Compound; Space group; Method; Bader partial charge averaged over Sr sites [e]; Bader partial charge averaged over Ga sites [e]; Bader partial charge averaged over H sites [e]
SrGa2H2; P-3m1; r2SCAN meta-GGA; 1.48; -0.17; -0.57